Calculated properties

r²SCAN run on BaPt3Al5 (Cmcm, orthorhombic) finished: CIE L* = 78, CIELAB a* (+ red, − green) = 6, CIE b* = 15, CIELAB chroma C* = 16
r²SCAN run on Mn4As6S3 (R3m) (remark: metallic, and in good metals electrons carry most of the heat) finished: Pugh ratio (K/G) = 1.84, longitudinal wave velocity = 4.16 km/s, v_t = 2.33 km/s, mean sound velocity v_m = 2.60 km/s, θ_Debye = 287 K, minimum lattice thermal conductivity κ_min = 0.67 W/(m·K)
r²SCAN run on Y2MgAu3Al4 (P-4m2, tetragonal) finished: absorptive part of the interband relative permittivity at 0.5 eV = 60, absorptive part of the interband relative permittivity at 0.75 eV = 39, absorptive part of the interband relative permittivity at 1 eV = 22, absorptive part of the interband relative permittivity at 1.25 eV = 14, absorptive part of the interband relative permittivity at 1.5 eV = 11, absorptive part of the interband relative permittivity at 2 eV = 12
r²SCAN run on SnAs3 (R-3m) finished: elastic shear modulus = 24.6 GPa, modulus of elasticity in tension = 62.2 GPa, Poisson's ratio = 0.26, crystal density = 5.84 g/cc, inverse volume compressibility = 39.7 GPa, universal anisotropy factor A_U = 1.6
r²SCAN run on Fe2WSi (P4/mmm, tetragonal) finished: density of states at the Fermi level with spin-orbit coupling = 0.25 per eV per atom, cohesive energy with SOC = 5.40 eV atom⁻¹
r²SCAN run on YZrNi4 (F-43m) finished: Re ε_r at 633 nm wavelength = -15, imaginary relative permittivity (2nk) at 633 nm = 29
r2SCAN+rVV10 run on CaLa2SnO (P4/mmm, tetragonal) finished: La 5d orbital occupancy per atom = 2.2, occupied La 5d band centre relative to E_F = -2.23 eV, La 4f orbital occupancy per atom = 0.2, occupied La 4f band centre relative to E_F = -2.35 eV, Sn 5s orbital occupancy per atom = 1.4, occupied Sn 5s band centre relative to E_F = -7.44 eV
r²SCAN run on TlTi2(PO4)3 (R-3c) finished: formation energy relative to the convex hull = 0.0 meV atom⁻¹, cohesive energy per atom = 5.75 eV atom⁻¹, crystal density = 4.09 g/cc, E_form (SOC) = -2.648 eV atom⁻¹